formula, space group, system, measured, method, remark, result
monoclinic Ag5Sc, C2/m, -, -, TM, -, density of electronic states g(E) within roughly 0.2 eV on either side of the Fermi level 0.474 states/eV per atom
orthorhombic C3Hf3NZr, Amm2, -, -, PBEsol, -, density of electronic states g(E) within roughly 0.2 eV on either side of the Fermi level 0.179 states/eV per atom
hexagonal BPd2, P63/mmc, -, -, PBEsol, -, density of electronic states g(E) within roughly 0.2 eV on either side of the Fermi level 0.521 states/eV per atom
hexagonal AlPd2Y, P63/mmc, -, -, HSE06, -, density of electronic states g(E) within roughly 0.2 eV on either side of the Fermi level 0.460 states/eV per atom; Voigt–Reuss–Hill shear modulus 33.27 GPa; Hill-averaged Young's modulus 90.54 GPa; elastic stiffness coefficient c11 158.2 GPa; elastic stiffness coefficient c12 103.1 GPa; elastic stiffness coefficient c13 77.01 GPa
ZrCoNiZn, F222, +3% biaxial strain in the (110) plane, -, LDA, -, density of electronic states g(E) within roughly 0.2 eV on either side of the Fermi level 0.627 states/eV per atom; average Fermi velocity 3.435 10⁵ m/s
orthorhombic Mo2Si4TaTi, Pmm2, "biaxial ε_∥ = -1.2%, (100) plane", -, vdW-DF3-opt1, doubtful, density of electronic states g(E) within roughly 0.2 eV on either side of the Fermi level 0.444 states/eV per atom
Np2Rh2Al, P4/mbm, -, -, optPBE-vdW, -, density of electronic states g(E) within roughly 0.2 eV on either side of the Fermi level 2.543 states/eV per atom; electron spin polarization in an energy window around E_F 72.92 %; largest local magnetic moment (spin contribution) 3.467 μB
Ba3Zn2Pb2Ge2, Cm, on the lattice of Ba3Zn2Sn2Pb2, -, BEEF-vdW, -, density of electronic states g(E) within roughly 0.2 eV on either side of the Fermi level 0.233 states/eV per atom
orthorhombic Al2GeP4Sn, Fmm2, -, -, WC, -, density of electronic states g(E) within roughly 0.2 eV on either side of the Fermi level 0.176 states/eV per atom
tetragonal As2LaNi, P4/nmm, "biaxial ε_∥ = +2%, (001) plane", -, r2SCAN, -, density of electronic states g(E) within roughly 0.2 eV on either side of the Fermi level 0.650 states/eV per atom; energy difference ΔE with respect to the unstrained lattice 1.906 meV/atom; direction-averaged in-plane stress σ_ip (positive for tension) 0.883 GPa
cubic Co2Ta, Fd-3m, at p = 3 GPa, -, rev-vdW-DF2, -, density of electronic states g(E) within roughly 0.2 eV on either side of the Fermi level 1.481 states/eV per atom; electron spin polarization in an energy window around E_F -6.59 %; largest local magnetic moment (spin contribution) 0.151 μB
tetragonal Al2NiPt2Ru3, P4/mmm, -, -, WC, -, density of electronic states g(E) within roughly 0.2 eV on either side of the Fermi level 0.954 states/eV per atom
cubic InPd3, Pm-3m, -, -, WC, -, density of electronic states g(E) within roughly 0.2 eV on either side of the Fermi level 0.789 states/eV per atom; average Fermi velocity 3.555 10⁵ m/s; Voigt–Reuss–Hill shear modulus 46.03 GPa; Hill-averaged Young's modulus 126.6 GPa; elastic stiffness coefficient c11 196.9 GPa; elastic stiffness coefficient c12 154.2 GPa
cubic CoMnRhSi, F-43m, "(001)-plane biaxial strain: -3%, cell clamped out of plane", -, WC, -, density of electronic states g(E) within roughly 0.2 eV on either side of the Fermi level 0.365 states/eV per atom; average Fermi velocity 4.628 10⁵ m/s; electron spin polarization in an energy window around E_F 34.57 %; largest local magnetic moment (spin contribution) 3.155 μB
FeIr4Mg3, P4/mmm, -, -, r2SCAN+SOC, -, density of electronic states g(E) within roughly 0.2 eV on either side of the Fermi level 0.646 states/eV per atom; largest local magnetic moment (spin contribution) 3.262 μB; largest absolute orbital contribution to an atom's magnetic moment 0.110 μB
In2BiSb, P21/m, -, -, r2SCAN, doubtful: it relaxed to a cell whose proportions differ from the given one's by over 8%, density of electronic states g(E) within roughly 0.2 eV on either side of the Fermi level 0.284 states/eV per atom
tetragonal N2PU2, I4/mmm, -, "N2PU2 (P-3m1): ordered moment 1.7 μB (for U, 4.2 K)", PBEsol+SOC, doubtful, density of electronic states g(E) within roughly 0.2 eV on either side of the Fermi level 1.788 states/eV per atom; largest local magnetic moment (spin contribution) 0.689 μB; largest absolute orbital contribution to an atom's magnetic moment 0.486 μB
tetragonal Al5NbTi2, I4/mmm, -, -, PBEsol, -, density of electronic states g(E) within roughly 0.2 eV on either side of the Fermi level 0.627 states/eV per atom
rhombohedral Al3GaSc2, R-3m, -, -, r2SCAN+SOC, -, density of electronic states g(E) within roughly 0.2 eV on either side of the Fermi level 0.529 states/eV per atom
rhombohedral MnSn2Te4, R-3m, -, -, v2-sregTM, -, density of electronic states g(E) within roughly 0.2 eV on either side of the Fermi level 0.420 states/eV per atom; electron spin polarization in an energy window around E_F 41.17 %; largest local magnetic moment (spin contribution) 3.887 μB
ZrAgSn, P-62m, on the lattice of ZrAgAl, -, N12, -, density of electronic states g(E) within roughly 0.2 eV on either side of the Fermi level 0.744 states/eV per atom
tetragonal NPdSSc, P4/mmm, at the lattice parameters of ScNiNS, -, PBEsol, -, density of electronic states g(E) within roughly 0.2 eV on either side of the Fermi level 0.239 states/eV per atom; average Fermi velocity 8.783 10⁵ m/s
orthorhombic C2N3Ti5, Immm, "(001)-plane biaxial strain: +3%, cell clamped out of plane", -, r2SCAN, -, density of electronic states g(E) within roughly 0.2 eV on either side of the Fermi level 0.364 states/eV per atom; energy difference ΔE with respect to the unstrained lattice 35.74 meV/atom; direction-averaged in-plane stress σ_ip (positive for tension) 18.41 GPa
Ta2GaC MAX phase, P63/mmc, +1% biaxial strain in the (0001) plane, -, PBEsol, -, density of electronic states g(E) within roughly 0.2 eV on either side of the Fermi level 0.393 states/eV per atom; energy difference ΔE with respect to the unstrained lattice 2.435 meV/atom; direction-averaged in-plane stress σ_ip (positive for tension) 2.831 GPa